Computed values

clean Si(001)-2×1, band of the bend of H bonded to Si and Sn (the higher in wavenumber of 2 such; one mode per cell) at the reacting site after the step SnH4(g) → SnH3* + H* (at neighbouring atoms of two dimers in one row (bare Si and bare Ge)), 2.4 nm² cell
functional: DFT (PBEsol)
remark: not checked against measurements; the product may have lower forms
absolute IR intensity A per cell (E-field perpendicular to the surface): 0.1 km/mol

Si0.5Ge0.5(100), with OH on each dimer's Si and H on its Ge, on alternate sides of the row, band of the bend of GeH bonded to three Si (2 modes per cell) at the reacting site after the step O-H* + SiMe3(NMe2) → O-SiMe3* + HNMe2, supercell cross-section 1.2 nm²
functional: rev-vdW-DF2
remark: not checked against measurements; one random arrangement of the alloy; the product may have lower forms
absolute IR intensity A per cell (E-field perpendicular to the surface): 0.9 km/mol

(0001) surface of β-Si3N4 bearing 6.0 NH2 and 6.0 NH per square nanometer, band of the skeletal bend at CH bonded to two C and Hf (mixed with the skeletal bend at Hf bonded to five C and three N; bend of CH bonded to two C and Hf; the higher in wavenumber of 2 such; 2 modes per cell) at the reacting site after the step N-H* + HfCp(NMe2)3 → N-Hf(C5H5)(NMe2)2* + HNMe2, supercell cross-section 1.5 nm²
functional: rev-vdW-DF2
remark: not checked against measurements; the product may have lower forms
absolute IR intensity A per cell (E-field perpendicular to the surface): 0.1 km/mol

α-cristobalite SiO2(101) surface with 4.9 single silanol groups per nm², band of the antisymmetric deformation of CH3 bonded to C (mixed with the scissor of CH2 bonded to C and N; 4 modes per cell) at the reacting site after the step O-H* + SiMe3(NEt2) → O-SiMe2(NEt2)* + CH4, supercell cross-section 1.6 nm²
functional: DFT (PBEsol)
remark: not checked against measurements; the product may have lower forms
absolute IR intensity A per cell (E-field perpendicular to the surface): 5.8 km/mol

fluorinated hexagonal La2O3(0001), with 15.0 F per nm², band of the antisymmetric La-O stretch of O bonded to three La (one mode per cell), 1.2 nm² cell
functional: rev-vdW-DF2
remark: not checked against measurements; one of several forms of this termination
absolute IR intensity A per cell (E-field perpendicular to the surface): 46 km/mol

uncovered (0001) face of ruthenium, band of the C-C stretch of CH bonded to two C and Ru (mixed with the bend of CH bonded to two C and Ru; the highest in wavenumber of 4 such; 2 modes per cell) at the reacting site after the step aniline → NHPh* + H* (aniline dissociates at a bond to H), supercell cross-section 1.0 nm²
functional: r2SCAN+rVV10
remark: not checked against measurements; the product may have lower forms
absolute IR intensity A per cell (E-field perpendicular to the surface): 1.5 km/mol

clean Ge(100)-p(2×2) with buckled dimers, band of the rock of CH3 bonded to C (mixed with the skeletal bend at N bonded to two C and Hf; skeletal bend at Hf bonded to two Ge and three N; the 3rd highest in wavenumber of 3 such; one mode per cell) at the reacting site after the step Hf(NEtMe)4 → Hf(NEtMe)3* + NEtMe*, supercell cross-section 1.3 nm²
functional: r2SCAN+rVV10
remark: not checked against measurements; the product may have lower forms
absolute IR intensity A per cell (E-field perpendicular to the surface): 5.2 km/mol

aminated monoclinic HfO2(001) with 3.8 bridging NH2 and 3.8 bridging OH per nm², band of the antisymmetric Si-C stretch of CH3 bonded to Si (mixed with the rock of CH3 bonded to Si; 2 modes per cell) at the reacting site after the step N-H* + SiMe3(NMe2) → N-SiMe3* + HNMe2, supercell cross-section 1.1 nm²
functional: rev-vdW-DF2
remark: not checked against measurements; the product may have lower forms
absolute IR intensity A per cell (E-field perpendicular to the surface): 0.2 km/mol

hydroxyl-covered (0001) face of alpha-Al2O3 with 15.3 bridged OH groups/nm², band of the bend of CH bonded to two C (the 5th highest in wavenumber of 9 such; 2 modes per cell) at the reacting site after the step O-H* + SiPh(OMe)3 → O-SiPh(OMe)2* + MeOH, supercell cross-section 1.4 nm²
functional: DFT (PBEsol)
remark: not checked against measurements; the product may have lower forms
absolute IR intensity A per cell (E-field perpendicular to the surface): 12 km/mol

a-InGaZnO4 terminated by OH at an areal density of 6.9 nm⁻², band of the rock of CH2 bonded to C and Zn (mixed with the rock of CH3 bonded to C; one mode per cell) at the reacting site after the step O-H* + ZnEt2 → O-ZnEt* + C2H6, supercell cross-section 1.2 nm²
functional: DFT (PBEsol)
remark: not checked against measurements; one small patch, and a learned potential made the glass; the product may have lower forms; rough, from few k-points
infrared band strength per cell, summed over the two in-plane axes: 29 km/mol

Ir(111) with a (2×2) O adlayer at quarter-monolayer coverage in fcc hollows, band of the C-H stretch of CH bonded to two C and Ir (the higher in wavenumber of 2 such; 4 modes per cell) at the reacting site after the step RuCp2 → Ru(C5H5)* + C5H5*, supercell cross-section 1.0 nm²
functional: r2SCAN+rVV10
remark: not checked against measurements; the product may have lower forms
absolute IR intensity A per cell (E-field perpendicular to the surface): 1.6 km/mol

bare (-111) surface of monoclinic ZrO2, band of the antisymmetric deformation of CH3 bonded to Si (mixed with the antisymmetric deformation of CH3 bonded to N; 7 modes per cell) at the reacting site after the step SiMe3(NMe2) → SiMe3* + NMe2*, supercell cross-section 1.3 nm²
functional: DFT (PBEsol)
remark: not checked against measurements; the product may have lower forms; rough, from few k-points
infrared band strength per cell, summed over the two in-plane axes: 25 km/mol

bare Al(111), band of the umbrella of CH3 bonded to Si (3 modes per cell) at the reacting site after the step SiMe3(NMe2) → SiMe3* + NMe2*, 1.1 nm² cell
functional: r2SCAN+rVV10
remark: not checked against measurements; the product may have lower forms
absolute IR intensity A per cell (E-field perpendicular to the surface): 1.1 km/mol

uncovered (110) face of molybdenum, band of the symmetric stretch of H bonded to Mo and Si (mixed with the antisymmetric stretch of H bonded to Mo and Si; 2 modes per cell) at the reacting site after the step SiH2Cl2 → SiH2Cl* + Cl*, supercell cross-section 1.1 nm²
functional: r2SCAN+rVV10
remark: not checked against measurements; the product may have lower forms
absolute IR intensity A per cell (E-field perpendicular to the surface): 31 km/mol

clean Si0.75Ge0.25(001)-2×1, band of the rock of AsH2 bonded to Si (one mode per cell) at the reacting site after the step AsH3(g) → AsH2* + H* (at the two atoms of one dimer (bare Si and bare Si)), 2.4 nm² cell
functional: DFT (PBEsol)
remark: not checked against measurements; the product may have lower forms
absolute IR intensity A per cell (E-field perpendicular to the surface): 2.0 km/mol

hydroxylated bixbyite In2O3(111), with 3.4 bridging OH per nm², band of the bend of OH bonded to Hf and In (mixed with the Hf-O stretch of OH bonded to Hf and In; the lower in wavenumber of 2 such; one mode per cell) at the reacting site after the step O-H* + HfCl4 → O-HfCl3* + HCl, 1.8 nm² cell
functional: rev-vdW-DF2
remark: not checked against measurements; noisy force constants; the product may have lower forms
absolute IR intensity A per cell (E-field perpendicular to the surface): 0.1 km/mol

OH-functionalized 4H-SiC(0001) with one group per top-layer Si atom, band of the Si-O stretch of OH bonded to Si (the higher in wavenumber of 2 such; one mode per cell) at the reacting site before the step O-H* + HfCl4 → O-HfCl3* + HCl, supercell cross-section 1.0 nm²
functional: rev-vdW-DF2
remark: not checked against measurements; an idealized termination
absolute IR intensity A per cell (E-field perpendicular to the surface): 320 km/mol

clean InP(110) slab, band of the In-N stretch of N bonded to two C and In (mixed with the skeletal bend at N bonded to two C and In; one mode per cell) at the reacting site after the step SiMe3(NMe2) → SiMe3* + NMe2*, supercell cross-section 1.5 nm²
functional: DFT (PBEsol)
remark: not checked against measurements; the product may have lower forms
absolute IR intensity A per cell (E-field perpendicular to the surface): 1.7 km/mol